Simulation summary

NbSnSrNaO₆ [F4̄3m] by r²SCAN+rVV10 => shear modulus 103 GPa, Young's modulus 261 GPa
Sr7Zr8Sb(BO3)16 [P-1] by PBEsol => density 4.12 g/cm³, energy above competing phases 66 meV/atom
Bi2P4O13 [C2/c] by r2SCAN => density 4.70 g/cm³, energy above competing phases -12 meV/atom, cohesive energy 5.05 eV/atom
AlLa₃Ge [Pmc2₁] by r2SCAN => formation energy -0.6 eV per atom
Au₄Pd₄Zr [I4/mmm] by r2SCAN => volume 17 Å³ per atom
Gd₂RaO₄ [Pnma] by r2SCAN => formation energy -3.4 eV per atom
GaZn₃Sr [I4mm] by r2SCAN => shear modulus 31 GPa, Young's modulus 80 GPa
Zr₈C₂O [C2/m] by r²SCAN+rVV10 => magnetic moment 0.0 μB per atom
Zr₅Sb₃S [P6₃/mcm] by r2SCAN => density 7.51 g/cm³, energy above competing phases -6 meV/atom, cohesive energy 5.40 eV/atom, states at Fermi level 0.51 per eV per atom
Mg₂Si₂As₃P [C2] by r2SCAN => density 3.29 g/cm³, energy above competing phases 2 meV/atom, cohesive energy 3.54 eV/atom
InLaSrO₄ [Pmc2₁] by r2SCAN => volume 15 Å³ per atom
Mo3N2 [R-3m] by r²SCAN+rVV10 => shear modulus 158 GPa, Young's modulus 411 GPa